BaHf3Ti6C6O6 (C2/m) by r²SCAN => density 6.57 g/cm³, cohesive energy 7.09 eV/atom, states at Fermi level 0.134 per eV per atom
Ti8Os4Ir8Ge3Si5 (R3m) by r²SCAN => shear modulus 111 GPa, Young's modulus 287 GPa